GGA-PBEsol run on NaIn (space group Pmmn) finished: electronic DOS in a window of about ±0.2 eV centered on the Fermi energy = 0.368 states/eV per atom
r2SCAN+rVV10 run on Nb3N2 (space group R-3m) finished: electronic DOS in a window of about ±0.2 eV centered on the Fermi energy = 0.428 states/eV per atom
GGA-PBEsol run on ScZrTaV (space group Pmm2), +2.25% biaxial strain in the (001) plane, other dimensions held finished: electronic DOS in a window of about ±0.2 eV centered on the Fermi energy = 1.143 states/eV per atom, Fermi-surface average of vF = 2.951 10⁵ m/s, elastic strain energy = 15.20 meV/atom, mean in-plane normal stress in the tension-positive convention = 5.709 GPa
LDA run on InH2F (space group P4/mmm), -1.5% (001) biaxial strain finished: electronic DOS in a window of about ±0.2 eV centered on the Fermi energy = 0.068 states/eV per atom
optB88-vdW run on AlW7 (space group P2/m) finished: electronic DOS in a window of about ±0.2 eV centered on the Fermi energy = 0.496 states/eV per atom
r²SCAN run on C15 HfV2 (space group Fd-3m) finished: electronic DOS in a window of about ±0.2 eV centered on the Fermi energy = 2.411 states/eV per atom
LDA run on B1 ScN finished: electronic DOS in a window of about ±0.2 eV centered on the Fermi energy = 0.035 states/eV per atom, G_VRH = 176.4 GPa, VRH Young's modulus = 419.9 GPa, elastic modulus C11 = 466.4 GPa, elastic modulus C12 = 105.6 GPa, elastic modulus C44 = 173.8 GPa
r2SCAN+rVV10 run on Hg2PF (space group R3m), at 6 GPa finished: electronic DOS in a window of about ±0.2 eV centered on the Fermi energy = 0.124 states/eV per atom
r²SCAN run on Ag3Ni2In (space group P-6m2), +2% biaxial strain in the (0001) plane, other dimensions held finished: electronic DOS in a window of about ±0.2 eV centered on the Fermi energy = 0.597 states/eV per atom, mean in-plane normal stress in the tension-positive convention = 4.189 GPa
r²SCAN run on Pd2Ni2GeSi (space group P-6m2) finished: electronic DOS in a window of about ±0.2 eV centered on the Fermi energy = 0.545 states/eV per atom
GGA-PBE run on rutile VO2 (space group P42/mnm) finished: electronic DOS in a window of about ±0.2 eV centered on the Fermi energy = 0.514 states/eV per atom, spin polarisation near the Fermi level = 98.02 %, largest local spin magnetic moment μ_spin = 1.035 μB
GGA-PBEsol run on ZrWN2 (space group P-6m2) finished: electronic DOS in a window of about ±0.2 eV centered on the Fermi energy = 0.161 states/eV per atom, Fermi-surface average of vF = 2.921 10⁵ m/s